compound; space group; functional; Re ε_r at 633 nm wavelength; imaginary part of the relative permittivity at 633 nm
Ca2GeZn2; C2/m; r2SCAN; 1.2; 18
YCuZnGe2; I-4m2; r2SCAN; 3.0; 18
CaCuLa; Cmcm; r2SCAN; -7.5; 9.1
AsMn2Ni9; P4/mmm; r2SCAN; -4.3; 28
O9V4; Pnma; r2SCAN+U; 4.9; 1.8
AuGeSi2Sr2; Fmmm; r2SCAN; 11; 15
InMgYZn; F-43m; r2SCAN; 7.1; 26
CuGaPd2; I4/mmm; r2SCAN; -5.7; 15
COSc4; Imma; r2SCAN; 0.12; 11
Ge2La5Ni; Pbam; r2SCAN; 0.69; 18
Al4Ga3Ti2; C2/m; r2SCAN; 11; 37
Ag3Mg2Zn4; C2/m; r2SCAN; -23; 22
PdRhTi2; I4/mmm; r2SCAN; -4.0; 17
Au6GeZn2; C2/m; r2SCAN; -19; 15
Cu3MgZr; Cmcm; r2SCAN; -14; 21
Bi4SnSr2; P-4m2; r2SCAN+rVV10; 1.1; 11
AgNbS2; P6_3/mmc; r2SCAN; 8.1; 14
YPd4Sn3; Pm; r2SCAN; -8.1; 17
S4Se2TiW2; P3m1; r2SCAN+rVV10; 11; 3.9
Au2GaPd5; I4/mmm; r2SCAN; -12; 20
Ge2Ni9Pt; P4/mmm; r2SCAN; -13; 24
MgZr6Zn2; C2/m; r2SCAN; -0.43; 23
La2PtRh4Sn3; P-4m2; r2SCAN; -3.2; 17
Nb8Pt; I4/mmm; r2SCAN; -11; 27
ZrNb2Ga4; I4/mmm; r2SCAN; 3.8; 18
CoCuPd6; Fm-3m; r2SCAN; -14; 19
Ag2La3Pt; Cmmm; r2SCAN; -0.96; 13
Al9Ni2Sr; I4_1/amd; r2SCAN; -9.8; 28
La2Ni3ZnSn4; P-4m2; r2SCAN; 2.6; 15
Ru3Sn7; Im-3m; r2SCAN; 11; 11
La12SnSi6; Im-3; r2SCAN; -0.93; 21
Mg4IrPd3; P4/mmm; r2SCAN; -11; 16